Simulation summary

When tetragonal As1 Cd1 La1 O1 (#129) (start: r²SCAN) is calculated with derived from G0W0@r2SCAN, the calculated absolute deviation of the G₀W₀ quasiparticle gap from 1.7 eV is 0.31 eV.
We ran derived from G0W0@r2SCAN on orthorhombic I2 Si1 Sr3 (#71) and found that its calculated absolute deviation of the G₀W₀ quasiparticle gap from 1.7 eV is 0.93 eV.
When rhombohedral S2 W1 (#166) (start: r²SCAN) is calculated with derived from G0W0@r2SCAN, the calculated absolute deviation of the G₀W₀ quasiparticle gap from 1.7 eV is 0.07 eV.
When tetragonal Cl2 Pd2 S1 (#141) is calculated with derived from G0W0@r2SCAN, the calculated absolute deviation of the G₀W₀ quasiparticle gap from 1.7 eV is 0.23 eV.
We ran derived from G0W0@r2SCAN on hexagonal ordered W0.5Mo0.5S2 (#187) and found that its calculated absolute deviation of the G₀W₀ quasiparticle gap from 1.7 eV is 0.34 eV.
We ran derived from G0W0@r2SCAN on orthorhombic Mg2 S4 Ti1 (#65) (start: r²SCAN) and found that its calculated absolute deviation of the G₀W₀ quasiparticle gap from 1.7 eV is 0.09 eV.
We ran derived from G0W0@r2SCAN on Nb2SeSI2 (Imm2) and found that its calculated absolute deviation of the G₀W₀ quasiparticle gap from 1.7 eV is 0.82 eV.
When tetragonal In2 Mg1 Te4 (#121) (start: r²SCAN) is calculated with derived from G0W0@r2SCAN, the calculated absolute deviation of the G₀W₀ quasiparticle gap from 1.7 eV is 0.15 eV.